Relaxed structures from a DFT study of Cu on Ga's site at the threading edge (a-type) dislocation in GaN (P63mc)

They can include metastable forms and reference structures, such as a clean host or a free molecule. Learned potentials proposed many of the starting structures, and made any amorphous part.

The defect in the dipole's cell (CuGa339N340), relaxed in r2SCAN with forces of up to 0.17 eV/Å left:
680
Lattice="27.1075 0 -0.0001 1.6682 27.6389 -0.0003 0 0 10.3674" pbc="T T T"
Ga 19.477 0.198 0.002
Ga 22.836 0.233 0.001
Ga 16.115 0.289 0.002
Ga 26.234 0.377 0.001
Ga 2.536 0.55 0.001
Ga 12.714 0.483 0.001
Ga 5.939 0.692 0.001
Ga 9.311 0.667 0.001
Ga 7.631 3.457 -0.001
Ga 1.454 17.228 -0.001
Ga 4.514 17.377 -0.001
Ga 10.71 17.382 -0.001
Ga 23.854 19.719 0.004
Ga 26.863 19.942 0.001
Ga 2.866 20.086 0
Ga 6.027 20.168 -0.001
Ga 9.2 20.175 -0.001
Ga 21.13 22.334 0.047
Ga 24.701 22.531 0.007
Ga 17.57 22.571 0.008
Ga 28.101 22.72 0.001
Ga 4.321 22.849 0
Ga 14.196 22.765 0
Ga 7.613 22.906 -0.001
Ga 10.894 22.878 -0.001
Ga 19.433 25.141 0.008
Ga 22.84 25.114 0.007
Ga 16.008 25.347 0.003
Ga 26.271 25.28 0.004
Ga 2.569 25.454 0.001
Ga 12.622 25.532 0.001
Ga 5.942 25.585 0
Ga 9.28 25.616 0
Ga 21.218 19.167 0.138
N 18.022 8.423 1.946
N 21.157 8.374 1.945
N 24.297 8.423 1.945
N 14.928 8.566 1.945
N 27.404 8.569 1.944
N 3.318 8.798 1.936
N 11.912 8.784 1.938
N 6.135 9.197 1.887
N 9.096 9.181 1.89
N 19.624 11.166 1.935
N 22.694 11.162 1.935
N 16.586 11.309 1.938
N 25.741 11.296 1.937
N 1.625 11.536 1.937
N 13.598 11.536 1.938
N 4.56 11.833 1.922
N 10.668 11.824 1.923
N 7.617 11.947 1.918
N 21.158 13.902 1.92
N 18.147 14.034 1.927
N 24.179 14.006 1.925
N 15.18 14.294 1.937
N 27.147 14.281 1.937
N 3.019 14.527 1.935
N 12.204 14.529 1.935
N 6.071 14.664 1.932
N 9.159 14.664 1.933
N 19.681 16.714 1.903
N 22.647 16.672 1.907
N 16.762 17.047 1.936
N 25.563 17.02 1.935
N 1.451 17.247 1.941
N 13.768 17.261 1.94
N 4.511 17.387 1.941
N 7.614 17.437 1.941
N 10.714 17.394 1.941
N 21.185 19.488 1.935
N 18.439 19.782 1.924
N 23.906 19.762 1.938
N 15.439 19.978 1.939
N 26.888 19.951 1.941
N 2.877 20.087 1.946
N 12.345 20.108 1.945
N 6.03 20.166 1.947
N 9.197 20.174 1.947
N 19.477 0.173 1.968
N 22.833 0.203 1.967
N 16.119 0.261 1.969
N 26.231 0.342 1.965
N 2.534 0.515 1.966
N 12.719 0.452 1.968
N 9.313 0.645 1.972
N 5.939 0.668 1.971
N 17.835 2.919 1.962
N 21.151 2.888 1.961
N 24.482 2.945 1.961
N 14.493 3.036 1.964
N 0.749 3.081 1.963
N 11.092 3.237 1.969
N 4.167 3.27 1.968
N 7.632 3.446 1.982
N 19.525 5.622 1.955
N 22.786 5.627 1.955
N 16.26 5.698 1.958
N 26.068 5.712 1.957
N 2.287 5.874 1.961
N 12.958 5.853 1.963
N 5.702 6.149 1.973
N 9.556 6.126 1.974
N 21.121 22.323 2.003
N 17.567 22.544 1.971
N 24.712 22.505 1.968
N 14.191 22.748 1.96
N 28.109 22.696 1.96
N 4.324 22.831 1.957
N 7.612 22.89 1.957
N 10.892 22.863 1.958
N 19.435 25.117 1.978
N 22.838 25.088 1.977
N 26.27 25.247 1.968
N 16.012 25.317 1.968
N 2.569 25.422 1.963
N 12.624 25.508 1.965
N 5.94 25.56 1.963
N 9.28 25.595 1.965
Ga 22.629 18.475 2.543
Ga 19.486 2.024 2.592
Ga 16.143 2.111 2.592
Ga 22.825 2.051 2.592
Ga 26.196 2.18 2.593
Ga 12.756 2.299 2.595
Ga 2.494 2.355 2.595
Ga 5.924 2.529 2.598
Ga 9.332 2.507 2.598
Ga 21.155 4.73 2.591
Ga 17.875 4.762 2.591
Ga 24.445 4.785 2.59
Ga 0.661 4.916 2.591
Ga 14.573 4.878 2.591
Ga 4.055 5.109 2.595
Ga 11.199 5.079 2.596
Ga 7.638 5.314 2.634
Ga 16.427 7.537 2.592
Ga 19.575 7.462 2.591
Ga 22.742 7.466 2.59
Ga 25.9 7.548 2.591
Ga 1.902 7.697 2.592
Ga 13.329 7.68 2.593
Ga 4.912 7.912 2.592
Ga 10.319 7.894 2.593
Ga 21.159 10.206 2.589
Ga 18.066 10.258 2.59
Ga 24.255 10.257 2.59
Ga 15.021 10.408 2.59
Ga 27.311 10.408 2.59
Ga 3.196 10.639 2.587
Ga 12.031 10.629 2.587
Ga 6.114 10.987 2.586
Ga 9.115 10.976 2.586
Ga 19.622 12.988 2.584
Ga 22.696 12.983 2.584
Ga 16.592 13.143 2.586
Ga 25.736 13.128 2.587
Ga 1.606 13.38 2.586
Ga 13.618 13.382 2.586
Ga 4.579 13.644 2.589
Ga 10.647 13.639 2.588
Ga 7.615 13.747 2.588
Ga 21.157 15.706 2.569
Ga 24.193 15.821 2.578
Ga 18.136 15.853 2.578
Ga 15.196 16.14 2.585
Ga 27.131 16.124 2.586
Ga 3.019 16.354 2.59
Ga 12.204 16.358 2.589
Ga 6.074 16.483 2.59
Ga 9.154 16.484 2.59
Ga 19.726 18.518 2.554
Ga 16.872 18.892 2.587
Ga 25.462 18.861 2.591
Ga 1.367 19.08 2.592
Ga 13.853 19.096 2.589
Ga 4.472 19.216 2.59
Ga 10.753 19.224 2.589
Ga 7.614 19.265 2.589
Ga 19.225 21.502 2.571
Ga 23.052 21.454 2.571
Ga 26.481 21.75 2.581
Ga 15.808 21.786 2.58
Ga 2.701 21.91 2.586
Ga 12.506 21.935 2.586
Ga 5.982 21.996 2.588
Ga 9.242 22.005 2.588
Ga 21.132 24.189 2.593
Ga 24.596 24.333 2.591
Ga 17.675 24.379 2.59
Ga 28.016 24.523 2.591
Ga 14.273 24.582 2.59
Ga 4.283 24.664 2.59
Ga 7.615 24.728 2.591
Ga 10.931 24.701 2.59
Ga 22.826 26.949 2.593
Ga 19.453 26.978 2.593
Ga 26.229 27.085 2.593
Ga 16.049 27.162 2.593
Ga 2.532 27.257 2.593
Ga 5.93 27.405 2.593
Ga 9.289 27.444 2.593
Ga 12.649 27.355 2.593
Ga 7.61 8.462 2.717
N 21.156 4.745 4.548
N 17.877 4.776 4.549
N 24.443 4.803 4.548
N 0.656 4.938 4.55
N 16.434 7.531 4.537
N 19.576 7.462 4.538
N 22.74 7.468 4.537
N 25.893 7.547 4.536
N 1.883 7.686 4.531
N 13.348 7.667 4.533
N 4.876 7.885 4.521
N 10.353 7.867 4.523
N 7.609 8.165 4.51
N 18.059 10.244 4.53
N 21.158 10.197 4.53
N 24.26 10.246 4.53
N 15.012 10.388 4.531
N 27.32 10.389 4.53
N 3.206 10.619 4.527
N 12.022 10.607 4.528
N 6.128 10.945 4.504
N 9.099 10.932 4.506
N 19.611 12.969 4.519
N 22.702 12.967 4.52
N 16.573 13.119 4.525
N 25.755 13.105 4.525
N 1.622 13.358 4.529
N 13.601 13.359 4.53
N 4.594 13.622 4.522
N 10.632 13.615 4.522
N 7.615 13.727 4.518
N 21.147 15.676 4.49
N 18.114 15.823 4.512
N 24.218 15.789 4.505
N 15.187 16.118 4.529
N 27.14 16.104 4.53
N 3.027 16.338 4.532
N 12.195 16.34 4.531
N 6.077 16.471 4.53
N 9.15 16.471 4.53
N 22.67 18.407 4.453
N 19.692 18.457 4.471
N 25.444 18.842 4.536
N 16.889 18.873 4.534
N 1.356 19.069 4.542
N 13.862 19.083 4.539
N 4.469 19.212 4.54
N 10.756 19.218 4.54
N 7.614 19.262 4.539
N 5.981 22.007 4.549
N 9.245 22.015 4.548
N 19.486 2.045 4.556
N 16.141 2.135 4.557
N 22.826 2.076 4.555
N 26.197 2.211 4.554
N 12.753 2.328 4.56
N 2.495 2.388 4.559
N 9.329 2.529 4.569
N 5.926 2.553 4.568
N 14.578 4.895 4.551
N 4.05 5.134 4.559
N 11.203 5.103 4.56
N 7.636 5.325 4.593
N 19.218 21.527 4.56
N 23.046 21.494 4.554
N 15.815 21.796 4.553
N 26.472 21.763 4.555
N 2.696 21.923 4.551
N 12.511 21.944 4.55
N 21.131 24.199 4.576
N 17.674 24.41 4.562
N 24.594 24.368 4.561
N 14.272 24.607 4.556
N 28.015 24.553 4.556
N 4.284 24.689 4.554
N 7.616 24.748 4.554
N 10.931 24.721 4.555
N 19.451 27 4.563
N 22.826 26.972 4.563
N 26.231 27.119 4.558
N 16.045 27.192 4.56
N 2.535 27.292 4.557
N 5.933 27.433 4.559
N 12.645 27.382 4.56
N 9.288 27.467 4.56
Ga 19.477 0.198 5.185
Ga 22.836 0.232 5.185
Ga 16.115 0.289 5.185
Ga 26.234 0.377 5.185
Ga 2.536 0.55 5.185
Ga 12.714 0.483 5.185
Ga 5.939 0.691 5.184
Ga 9.311 0.667 5.184
Ga 17.835 2.94 5.182
Ga 21.152 2.91 5.182
Ga 24.483 2.971 5.182
Ga 0.749 3.112 5.181
Ga 14.492 3.062 5.181
Ga 4.167 3.304 5.181
Ga 11.09 3.269 5.181
Ga 7.631 3.457 5.183
Ga 19.527 5.632 5.179
Ga 22.785 5.639 5.179
Ga 16.264 5.706 5.178
Ga 26.064 5.725 5.177
Ga 2.28 5.887 5.172
Ga 12.964 5.862 5.173
Ga 5.703 6.179 5.17
Ga 9.553 6.15 5.17
Ga 18.023 8.416 5.18
Ga 21.158 8.371 5.18
Ga 24.297 8.418 5.18
Ga 14.932 8.551 5.181
Ga 27.401 8.556 5.181
Ga 3.309 8.777 5.179
Ga 11.92 8.761 5.18
Ga 6.164 9.141 5.158
Ga 9.063 9.124 5.16
Ga 22.698 11.15 5.179
Ga 19.619 11.152 5.179
Ga 16.576 11.289 5.18
Ga 25.751 11.28 5.181
Ga 1.635 11.515 5.178
Ga 13.588 11.513 5.178
Ga 4.579 11.805 5.175
Ga 10.647 11.795 5.175
Ga 7.617 11.923 5.173
Ga 21.157 13.882 5.176
Ga 18.133 14.007 5.178
Ga 24.193 13.985 5.182
Ga 15.165 14.27 5.177
Ga 27.161 14.258 5.178
Ga 3.034 14.506 5.18
Ga 12.188 14.507 5.18
Ga 6.077 14.649 5.18
Ga 9.151 14.649 5.18
Ga 22.657 16.618 5.178
Ga 19.673 16.659 5.175
Ga 16.758 17.023 5.176
Ga 25.562 16.994 5.178
Ga 1.454 17.227 5.184
Ga 13.763 17.241 5.182
Ga 4.513 17.376 5.184
Ga 7.613 17.429 5.183
Ga 10.71 17.382 5.183
Ga 21.202 19.168 5.237
Ga 23.842 19.734 5.164
Ga 18.491 19.758 5.176
Ga 26.856 19.941 5.187
Ga 15.463 19.967 5.184
Ga 2.863 20.086 5.186
Ga 12.354 20.105 5.184
Ga 6.026 20.168 5.184
Ga 9.199 20.175 5.184
Ga 21.124 22.328 5.22
Ga 24.7 22.53 5.191
Ga 17.571 22.568 5.182
Ga 28.1 22.718 5.184
Ga 4.32 22.849 5.183
Ga 14.196 22.765 5.182
Ga 7.612 22.906 5.183
Ga 10.894 22.878 5.183
Ga 19.434 25.14 5.189
Ga 22.839 25.113 5.19
Ga 16.009 25.347 5.186
Ga 26.27 25.28 5.187
Ga 2.569 25.454 5.185
Ga 12.622 25.532 5.184
Ga 5.941 25.585 5.184
Ga 9.28 25.616 5.184
N 21.313 19.52 7.032
N 26.231 0.341 7.148
N 2.534 0.514 7.149
N 17.835 2.918 7.146
N 21.151 2.888 7.145
N 24.482 2.944 7.145
N 14.493 3.036 7.148
N 0.749 3.08 7.146
N 19.524 5.621 7.139
N 22.786 5.626 7.139
N 16.259 5.697 7.141
N 26.068 5.711 7.141
N 2.287 5.874 7.145
N 12.958 5.853 7.146
N 18.021 8.42 7.129
N 21.157 8.371 7.129
N 24.298 8.421 7.129
N 14.928 8.567 7.129
N 27.405 8.569 7.128
N 3.318 8.799 7.12
N 11.913 8.784 7.122
N 6.134 9.198 7.071
N 9.096 9.182 7.073
N 19.62 11.158 7.118
N 22.694 11.156 7.118
N 16.587 11.311 7.122
N 25.741 11.296 7.121
N 1.625 11.538 7.121
N 13.599 11.538 7.122
N 4.56 11.834 7.106
N 10.668 11.826 7.107
N 7.617 11.948 7.102
N 21.147 13.878 7.103
N 18.15 14.038 7.112
N 24.177 14.003 7.112
N 15.182 14.298 7.121
N 27.143 14.283 7.121
N 3.016 14.529 7.118
N 12.206 14.531 7.118
N 6.07 14.665 7.116
N 9.159 14.665 7.116
N 22.607 16.623 7.064
N 19.7 16.72 7.094
N 16.776 17.05 7.117
N 25.539 17.017 7.118
N 1.437 17.246 7.125
N 13.776 17.262 7.123
N 4.505 17.387 7.125
N 7.613 17.437 7.125
N 10.717 17.394 7.124
N 18.563 19.769 7.115
N 23.8 19.822 7.111
N 26.817 19.94 7.129
N 15.488 19.971 7.127
N 2.851 20.083 7.131
N 12.362 20.105 7.131
N 6.023 20.164 7.132
N 9.2 20.172 7.132
N 17.57 22.539 7.15
N 14.196 22.743 7.143
N 28.1 22.688 7.144
N 4.32 22.827 7.141
N 7.611 22.888 7.141
N 10.893 22.861 7.142
N 2.566 25.419 7.147
N 12.625 25.506 7.149
N 5.939 25.558 7.147
N 9.28 25.593 7.149
N 19.476 0.173 7.152
N 22.833 0.203 7.151
N 16.118 0.261 7.152
N 12.719 0.451 7.152
N 9.314 0.644 7.155
N 5.939 0.667 7.155
N 11.092 3.237 7.153
N 4.167 3.27 7.152
N 7.632 3.446 7.166
N 5.702 6.15 7.157
N 9.556 6.126 7.158
N 21.109 22.333 7.187
N 24.698 22.503 7.154
N 19.432 25.119 7.16
N 22.835 25.089 7.16
N 26.269 25.246 7.151
N 16.012 25.315 7.151
Cu 22.672 18.46 7.692
Ga 19.486 2.024 7.776
Ga 16.142 2.111 7.776
Ga 22.825 2.051 7.776
Ga 26.197 2.179 7.777
Ga 12.755 2.298 7.778
Ga 2.493 2.354 7.779
Ga 5.924 2.528 7.782
Ga 9.332 2.506 7.782
Ga 21.155 4.73 7.774
Ga 17.874 4.761 7.774
Ga 24.445 4.785 7.774
Ga 0.662 4.916 7.774
Ga 14.573 4.878 7.775
Ga 4.055 5.109 7.779
Ga 11.199 5.079 7.779
Ga 7.638 5.314 7.818
Ga 16.426 7.535 7.776
Ga 19.574 7.46 7.774
Ga 22.742 7.465 7.774
Ga 25.9 7.548 7.775
Ga 1.902 7.697 7.776
Ga 13.329 7.681 7.777
Ga 4.912 7.912 7.776
Ga 10.319 7.895 7.777
Ga 21.158 10.203 7.772
Ga 18.063 10.254 7.774
Ga 24.256 10.255 7.773
Ga 15.021 10.409 7.774
Ga 27.311 10.408 7.774
Ga 3.196 10.64 7.77
Ga 12.031 10.63 7.77
Ga 6.113 10.988 7.769
Ga 9.115 10.977 7.77
Ga 19.615 12.977 7.77
Ga 22.693 12.977 7.766
Ga 16.594 13.146 7.77
Ga 25.734 13.128 7.772
Ga 1.603 13.383 7.77
Ga 13.619 13.385 7.769
Ga 4.577 13.646 7.772
Ga 10.648 13.64 7.772
Ga 7.615 13.748 7.772
Ga 21.159 15.679 7.763
Ga 24.159 15.829 7.766
Ga 18.147 15.859 7.764
Ga 15.206 16.144 7.769
Ga 27.115 16.126 7.771
Ga 3.01 16.357 7.774
Ga 12.209 16.361 7.773
Ga 6.07 16.484 7.773
Ga 9.155 16.485 7.773
Ga 19.864 18.505 7.762
Ga 25.381 18.843 7.784
Ga 16.936 18.887 7.767
Ga 1.331 19.078 7.774
Ga 13.879 19.096 7.771
Ga 4.459 19.216 7.773
Ga 10.762 19.224 7.772
Ga 7.613 19.265 7.773
Ga 19.219 21.536 7.772
Ga 22.992 21.488 7.778
Ga 15.811 21.787 7.769
Ga 26.465 21.753 7.77
Ga 2.695 21.908 7.772
Ga 12.508 21.934 7.771
Ga 5.98 21.995 7.772
Ga 9.243 22.004 7.772
Ga 21.127 24.202 7.779
Ga 24.594 24.334 7.775
Ga 17.674 24.38 7.774
Ga 28.013 24.519 7.774
Ga 14.274 24.58 7.774
Ga 4.282 24.662 7.774
Ga 7.615 24.726 7.774
Ga 10.931 24.699 7.774
Ga 19.451 26.981 7.777
Ga 22.826 26.95 7.776
Ga 26.229 27.085 7.777
Ga 16.049 27.162 7.776
Ga 2.531 27.255 7.777
Ga 5.93 27.403 7.776
Ga 9.289 27.443 7.777
Ga 12.649 27.354 7.777
Ga 7.61 8.463 7.901
N 19.486 2.045 9.74
N 16.141 2.135 9.741
N 22.826 2.076 9.739
N 26.198 2.212 9.738
N 12.753 2.328 9.744
N 2.495 2.388 9.742
N 21.156 4.745 9.732
N 17.877 4.776 9.733
N 24.443 4.803 9.731
N 0.656 4.938 9.733
N 14.578 4.895 9.735
N 4.05 5.134 9.743
N 11.203 5.103 9.744
N 16.434 7.532 9.721
N 19.576 7.462 9.722
N 22.74 7.468 9.721
N 25.893 7.547 9.719
N 1.883 7.686 9.715
N 13.348 7.667 9.716
N 4.876 7.885 9.705
N 10.353 7.867 9.707
N 7.609 8.165 9.693
N 18.059 10.245 9.715
N 21.157 10.197 9.714
N 24.261 10.245 9.714
N 15.013 10.388 9.715
N 27.32 10.389 9.714
N 3.206 10.62 9.71
N 12.022 10.607 9.712
N 6.128 10.945 9.688
N 9.099 10.932 9.689
N 19.611 12.97 9.706
N 22.702 12.965 9.703
N 16.575 13.121 9.709
N 25.756 13.105 9.709
N 1.622 13.358 9.713
N 13.602 13.36 9.713
N 4.594 13.622 9.706
N 10.633 13.615 9.706
N 7.615 13.727 9.702
N 21.157 15.677 9.69
N 18.119 15.828 9.694
N 24.216 15.791 9.694
N 15.19 16.119 9.713
N 27.14 16.104 9.714
N 3.027 16.338 9.715
N 12.197 16.341 9.714
N 6.077 16.471 9.713
N 9.151 16.471 9.713
N 22.676 18.421 9.687
N 19.724 18.475 9.66
N 25.453 18.843 9.712
N 16.896 18.871 9.706
N 1.359 19.069 9.72
N 13.865 19.083 9.719
N 4.47 19.211 9.722
N 10.758 19.217 9.722
N 7.615 19.262 9.722
N 15.815 21.796 9.739
N 26.472 21.765 9.741
N 2.696 21.923 9.735
N 12.512 21.944 9.734
N 5.982 22.008 9.732
N 9.245 22.015 9.732
N 17.673 24.41 9.744
N 24.596 24.37 9.744
N 14.272 24.607 9.74
N 28.016 24.554 9.738
N 4.284 24.689 9.738
N 7.617 24.748 9.737
N 10.931 24.72 9.738
N 19.451 27.001 9.747
N 22.826 26.973 9.747
N 26.232 27.12 9.741
N 16.045 27.193 9.743
N 2.535 27.292 9.74
N 5.934 27.433 9.743
N 12.645 27.382 9.744
N 9.288 27.467 9.744
N 9.329 2.53 9.752
N 5.926 2.553 9.752
N 7.636 5.325 9.777
N 19.215 21.536 9.753
N 23.042 21.501 9.76
N 21.131 24.203 9.759
Ga 6.164 9.141 10.342
Ga 9.063 9.124 10.343
Ga 22.663 16.65 10.348
Ga 17.835 2.94 10.366
Ga 21.152 2.91 10.366
Ga 24.484 2.971 10.365
Ga 0.749 3.112 10.365
Ga 14.492 3.062 10.365
Ga 4.167 3.304 10.365
Ga 11.09 3.269 10.365
Ga 19.527 5.632 10.363
Ga 22.785 5.639 10.363
Ga 16.264 5.706 10.362
Ga 26.064 5.725 10.361
Ga 2.28 5.887 10.356
Ga 12.965 5.862 10.357
Ga 5.703 6.179 10.353
Ga 9.553 6.15 10.354
Ga 18.023 8.416 10.365
Ga 21.158 8.371 10.364
Ga 24.297 8.418 10.364
Ga 14.932 8.551 10.365
Ga 27.401 8.556 10.364
Ga 3.309 8.777 10.363
Ga 11.92 8.761 10.364
Ga 22.698 11.15 10.363
Ga 19.62 11.153 10.364
Ga 16.577 11.29 10.363
Ga 25.751 11.28 10.364
Ga 1.635 11.515 10.361
Ga 13.588 11.513 10.361
Ga 4.58 11.805 10.358
Ga 10.647 11.795 10.358
Ga 7.617 11.923 10.357
Ga 21.16 13.883 10.36
Ga 18.135 14.01 10.361
Ga 24.192 13.986 10.36
Ga 15.166 14.271 10.361
Ga 27.161 14.259 10.361
Ga 3.034 14.506 10.363
Ga 12.188 14.507 10.363
Ga 6.077 14.649 10.363
Ga 9.152 14.649 10.363
Ga 19.679 16.67 10.352
Ga 16.76 17.024 10.361
Ga 25.563 16.998 10.361
Ga 13.764 17.241 10.365
Ga 7.614 17.429 10.366
Ga 18.492 19.758 10.361
Ga 15.467 19.965 10.364
Ga 12.356 20.104 10.366
